{"formula": "W(C₂H₅)F₂ on W(110)", "xc": "rev-vdW-DF2", "net atoms-in-molecules (AIM) charge of the adsorbate [e]": -0.69, "change in work function due to adsorption of one adsorbate per 1.14 nm² [eV]": 0.24, "largest harmonic frequency of the adsorbed species [cm⁻¹]": 3007}
{"formula": "Cu₂O(100) model of the Cu native oxide, with 5.6 bridging OH sites per nm²", "case": "reaction OH* + Hacac → acac* + H2O (Hacac = acetylacetone (enol)), 1.43 nm² periodic slab model", "xc": "r2SCAN+rVV10", "interatomic distance across the newly formed Cu–O bond in the relaxed product [Å]": 1.91}
{"formula": "the second transition state in the aqueous cleavage of the Si-N bond of Si(OH)3-NHCH3 (a cluster model of SiCN) by water (helped by H3PO4)", "case": "3 further explicit waters, etchant at 1 mol/L, associative path; at this point: H transfer", "xc": "B3LYP-D4/C-PCM", "distance between the central Si and the leaving N [Å]": 1.957, "magnitude of the imaginary vibrational frequency [cm⁻¹]": 635}
{"formula": "bare, unpassivated (001) surface of the monoclinic polymorph of HfO₂", "case": "surface Hf atom (bonded to 6 O, and to Cl of the adsorbate; 1.1 Å below the adsorbate-free surface's top heavy atom) beside reacted SiMe3Cl (split into C3H9Si (on O) and Cl (on Hf)), 0.95 nm⁻² coverage", "xc": "PBEsol ΔSCF on r2SCAN+rVV10 geometries", "remark": "its lab check passed, but had no case like this; the surface is metastable, as it has a lower form; other products may be lower; less sure for a transition metal in a compound", "Hf 4f7/2 core-level shift with respect to the substrate line [eV]": -0.11}
{"formula": "the gas-phase reaction IrBr4 → IrBr3 + Br", "xc": "PBE0-D3(BJ)", "remark": "a ground state's spin is unsure", "Ir-L bond length in the reactant (L = leaving ligand, bound through Br) [Å]": 2.336, "Σ(Wiberg-Mayer bond orders) to the leaving ligand": 0.86, "relaxed force constant of the breaking bond [N/m]": 231, "sum of Bader atomic charges over the leaving ligand in the reactant [e]": -0.20, "vertical bond dissociation energy, electronic energy only [kJ/mol]": 260}
{"formula": "Cr⁻ + H channel of DEA to gaseous CrH", "xc": "r2SCAN-D4//ωB97X-D3(BJ)", "remark": "not checked against measurements", "thermodynamic energy threshold E_thr at 0 K [eV]": 1.82}
{"formula": "reaction H2* + O* → OH* + H* on Si-terminated hexagonal MoSi2(10-11)", "xc": "rev-vdW-DF2", "d(H–H) at the saddle point for the bond being cleaved [Å]": 0.88, "H-O separation at the saddle point for the nascent bond [Å]": 1.48, "magnitude of the TS imaginary frequency with the slab atoms held fixed [cm⁻¹]": 798, "net Bader charge of the adsorbate at the transition state [e]": -1.37, "zero-point vibrational energy correction to the forward reaction barrier [eV]": 0.05}
{"formula": "otherwise H-covered Ge(001)-2×1, with its top layer of Si", "case": "reaction Cl* + H* → HCl(g) (recombinative desorption; both atoms leave one Si atom) with both atoms from the first of two neighbouring top atoms that aren't dimerised (SiH-Cl and SiH-H), 2.56 nm² cell", "xc": "rev-vdW-DF2//r2SCAN+rVV10", "remark": "r2SCAN+rVV10 missed its lab check on barriers", "activation barrier [eV]": 2.45, "reverse barrier from the adsorbed products [eV]": 0.46}
{"formula": "bare (010) surface of NiSi (space group Pnma, b < a and b < c)", "case": "O atom (bonded to H and C, and to Ni of the surface) of intact adsorbed CF3COOH, 0.89 nm⁻² coverage", "xc": "PBEsol ΔSCF on r2SCAN+rVV10 geometries", "remark": "not checked against measurements; the thin slab distorts; the surface is metastable, as it has a lower form; at best metastable, as a reacted form is lower", "O 1s core-electron binding energy shift (ΔCEBE) from the O with bonded neighbours H and C in CF₃COOH vapour, once the pre-adsorption work function is added to the surface value [eV]": -3.38}
{"formula": "zinc-blende BP", "case": "As substituting for P (As_P), electrically neutral", "xc": "HSE06 (partly with r2SCAN force constants) + T-matrix", "remark": "not checked against measurements", "resonance frequency for phonon scattering [THz]": 5.8}
{"formula": "isolated neutral Lu–Bi diatomic system", "case": "lowest state found, repulsive part of V(R), classical collision of moving Lu with stationary Bi, lab-frame projectile energy", "xc": "scalar-relativistic r2SCAN", "remark": "not checked against measurements", "Sn at 184 eV [eV Å²]": 548, "Sn at 551 eV [eV Å²]": 1060, "Sn at 1837 eV [eV Å²]": 2070, "Sn at 5512 eV [eV Å²]": 3620}
{"formula": "In₂O₃ with an amorphous structure", "case": "In atom (bonded to 6 O at 2.10 to 2.52 Å), defect-free, melt-quenched sample 1", "xc": "r2SCAN with semicore states", "remark": "such values missed their lab check, which had only other elements; a learned potential made the glass", "¹¹⁵In NMR quadrupolar coupling parameter C_Q [MHz]": 295}
{"formula": "bond scission of adsorbed CHNH that gives CNH* and H* on rhodium (111)", "xc": "harmonic transition-state theory on r2SCAN+rVV10//rev-vdW-DF2", "remark": "the same calculation in rev-vdW-DF2 missed its lab check on barriers; the slab's lower magnetic state isn't used", "base-10 logarithm of the forward reaction rate constant in s⁻¹ at 200 °C": 6.7, "base-10 logarithm of the forward reaction rate constant in s⁻¹ at 300 °C": 8.0, "base-10 logarithm of the forward reaction rate constant in s⁻¹ at 400 °C": 8.8, "log10 of the reverse rate constant in s⁻¹ at 300 °C, per site at unit coverages": 5.2}
{"formula": "aqueous-phase silicon–nitrogen bond hydrolysis assisted by H₃PO₄ in silicon nitride modeled as the Si(OH)₃-NHSiH₃ cluster", "case": "3 additional explicit H₂O, etchant at 1 mol L⁻¹, associative reaction path", "xc": "ωB97M-V/C-PCM//B3LYP-D4", "remark": "this method missed its lab check; in ωB97M-V/SMD it lies below a neighboring minimum, so is no barrier from that side", "ΔG of TS2 vs. separated reactants (H transfer, 25 °C) [kJ/mol]": 20.8}
{"formula": "amorphous InGaZnO4", "case": "O atom (bonded to 1 In, 1 Ga and 2 Zn; 3.27 Å from the defect) at interstitial H (charge -1; as H on metal; nearest metals In at 1.9 Å, In at 1.9 Å, Ga at 2.8 Å, Ga at 2.8 Å and Zn at 3.2 Å)", "xc": "LAK on r2SCAN geometries", "remark": "such values missed their lab check; a learned potential made the glass; usually not the lowest form at this charge; includes a lasting rearrangement of the glass", "¹⁷O quadrupole coupling constant (C_Q) [MHz]": 4.37}
{"formula": "bilayer of α-In2Se3-type In2S3 (fourfold side up) on α-In2Se3-type In2S3 (fourfold side down) sliding from AbBcA BaCcB to AbBcA CbAaC stacking", "case": "atomic planes listed from the bottom, A/B/C for anions and a/b/c for cations", "xc": "r2SCAN+rVV10", "remark": "not checked against measurements; a layer's own planes slip at some shifts, so it may keep its form only by symmetry", "lattice constant set equal to that of the freestanding monolayer [Å]": 3.868, "change in electrostatic potential difference across the slab (vacuum above minus vacuum below) [mV]": 7.3, "out-of-plane 2D switchable polarisation (magnitude of ΔPz/2) [pC/m]": 0.033, "layer-layer binding energy [meV/Å^2]": 16.19, "maximum interlayer shear stress [MPa]": 376}